Simulation summary

Q: What does r²SCAN give for H_i in the interfacial region of SiO2 on Si(111) (0.8 Å from interface 2 in a-SiO2, bonded to 1 O for q = +1 and to 1 Si for q = -1) (remark: one site in one model; a metastable level in HSE06; its rebonding leaves an atom further out short of a bond; the same calculation in HSE06 missed its lab check)?
A: The trap energy E_T − E_V for the +1/0 transition, referenced to the Si valence band is 0.37 eV and the trap energy E_T − E_V for the 0/-1 transition, referenced to the Si valence band is 0.52 eV.